orthorhombic ScInGaN3 (No. 44) | PET-OMat-S (machine-learned potential) (remark: without LO-TO splitting) | top optical phonon: 616 cm-1
trigonal Cd2PI (No. 156), uniaxial strain ∥ [11-20]: +3% | PBEsol | energy relative to the unstrained cell: 3.727 meV/atom | uniaxial stress, positive in tension: 1.354 GPa
trigonal Ni3AgInBi (No. 156) | PET-OMat-S (machine-learned potential) | lowest optical phonon at the zone centre (negative if imaginary): 56.70 cm⁻¹
rhombohedral B2NP (No. 160), ε_biax = -1% in the (0001) plane | PET-MAD-S 1.6 (machine-learned potential) (remark: without LO-TO splitting) | top optical phonon: 1012 cm-1